{"formula": "amorphous InGaZnO4 of low density (5.24 g/cm³)", "case": "O atom (bonded to 1 In, 1 Ga and 1 Zn; 3.54 Å from the defect) at interstitial H (charge -1; as a hydroxyl; nearest metals Zn at 2.4 Å, In at 2.7 Å, Zn at 2.8 Å, In at 2.9 Å and In at 2.9 Å)", "xc": "DFT (r2SCAN)", "remark": "such values missed their lab check; a learned potential made the glass; it may ionize in a larger cell; metals trap two of the electrons, and in HSE06 such forms are almost never as stable as charge +1", "nuclear quadrupole coupling constant C_Q of ¹⁷O [MHz]": 5.38, "electric-field-gradient (EFG) asymmetry η": 0.87}